Calculated properties

| compound | case | method | remark | result |
|---|---|---|---|---|
| gas-phase reaction GeH3(OSiMe3) → GeH3 + OSiMe3 | - | a collision-limit estimate on CCSD(T)//PBE0-D3(BJ) | not checked against measurements | upper limit of log10 k∞ (k∞ in s⁻¹) at 200 °C -30.4; upper limit of log10 k∞ (k∞ in s⁻¹) at 300 °C -21.9; upper limit of log10 k∞ (k∞ in s⁻¹) at 400 °C -15.9 |
| the gas-phase reaction Se(NHMe)2 → Se(NHMe) + NHMe | - | a collision-limit estimate on r²SCAN-D4//PBE0-D3(BJ) | not checked against measurements | upper limit of log10 k∞ (k∞ in s⁻¹) at 200 °C -0.9; upper limit of log10 k∞ (k∞ in s⁻¹) at 300 °C 2.6; upper limit of log10 k∞ (k∞ in s⁻¹) at 400 °C 5.1 |
| gas-phase reaction Rh(thd)(cod) → Rh(cod) + thd | cod: 1,5-cyclooctadiene, thd: 2,2,6,6-tetramethyl-3,5-heptanedionato | a collision-limit estimate on ωB97M(2)//PBE0-D3(BJ) | not checked against measurements | upper limit of log10 k∞ (k∞ in s⁻¹) at 200 °C -28.2; upper limit of log10 k∞ (k∞ in s⁻¹) at 300 °C -19.3; upper limit of log10 k∞ (k∞ in s⁻¹) at 400 °C -13.1 |
| the gas-phase reaction Sc(nacnac)3 → Sc(nacnac)2 + nacnac | nacnac: N,N'-dimethyl-2,4-pentanediiminato | a collision-limit estimate on ωB97M-V//PBE0-D3(BJ) | not checked against measurements; the functionals disagree widely | upper limit of log10 k∞ (k∞ in s⁻¹) at 200 °C -25.9; upper limit of log10 k∞ (k∞ in s⁻¹) at 300 °C -17.5; upper limit of log10 k∞ (k∞ in s⁻¹) at 400 °C -11.6 |
| the gas-phase reaction [GaMe2(NEtMe)]2 → 2 GaMe2(NEtMe) | - | a collision-limit estimate on r²SCAN-D4//PBE0-D3(BJ) | not checked against measurements | upper limit of log10 k∞ (k∞ in s⁻¹) at 200 °C 1.5; upper limit of log10 k∞ (k∞ in s⁻¹) at 300 °C 4.9; upper limit of log10 k∞ (k∞ in s⁻¹) at 400 °C 7.2 |
| gas-phase reaction [InMe2(OAc)]2 → 2 InMe2(OAc) | - | a collision-limit estimate on ωB97M(2)//PBE0-D3(BJ) | not checked against measurements | upper limit of log10 k∞ (k∞ in s⁻¹) at 200 °C 10.7; upper limit of log10 k∞ (k∞ in s⁻¹) at 300 °C 12.4 |
| gas-phase reaction ZnCl2(PH3) → ZnCl2 + PH3 | - | a collision-limit estimate on r²SCAN-D4//PBE0-D3(BJ) | not checked against measurements | upper limit of log10 k∞ (k∞ in s⁻¹) at 200 °C 10.5; upper limit of log10 k∞ (k∞ in s⁻¹) at 300 °C 11.4; upper limit of log10 k∞ (k∞ in s⁻¹) at 400 °C 12.0 |
| gas-phase reaction AsH2(OiPr) → AsH2 + OiPr | - | a collision-limit estimate on r²SCAN-D4//PBE0-D3(BJ) | not checked against measurements | upper limit of log10 k∞ (k∞ in s⁻¹) at 200 °C -10.0; upper limit of log10 k∞ (k∞ in s⁻¹) at 300 °C -5.0; upper limit of log10 k∞ (k∞ in s⁻¹) at 400 °C -1.5 |
| gas-phase reaction AlBr3(NH2Me) → AlBr3 + MeNH2 | - | a collision-limit estimate on CCSD(T)//PBE0-D3(BJ) | not checked against measurements | upper limit of log10 k∞ (k∞ in s⁻¹) at 200 °C -0.7; upper limit of log10 k∞ (k∞ in s⁻¹) at 300 °C 2.6; upper limit of log10 k∞ (k∞ in s⁻¹) at 400 °C 4.9 |
| gas-phase reaction RhCp(C2H4)2 → RhCp(C2H4) + C2H4 | - | a collision-limit estimate on r²SCAN-D4//PBE0-D3(BJ) | not checked against measurements | upper limit of log10 k∞ (k∞ in s⁻¹) at 200 °C -1.7; upper limit of log10 k∞ (k∞ in s⁻¹) at 300 °C 1.7; upper limit of log10 k∞ (k∞ in s⁻¹) at 400 °C 4.1 |
| gas-phase reaction NiCl2(C2H4) → NiCl2 + C2H4 | - | a collision-limit estimate on PBE0-D3(BJ) | not checked against measurements | upper limit of log10 k∞ (k∞ in s⁻¹) at 200 °C 9.7; upper limit of log10 k∞ (k∞ in s⁻¹) at 300 °C 10.8; upper limit of log10 k∞ (k∞ in s⁻¹) at 400 °C 11.6 |
| gas-phase reaction Ir(acac)(C4H6) → Ir(acac) + butadiene | C4H6: butadiene, acac: acetylacetonato | a collision-limit estimate on ωB97M(2)//PBE0-D3(BJ) | not checked against measurements | upper limit of log10 k∞ (k∞ in s⁻¹) at 200 °C -27.4; upper limit of log10 k∞ (k∞ in s⁻¹) at 300 °C -19.1; upper limit of log10 k∞ (k∞ in s⁻¹) at 400 °C -13.3 |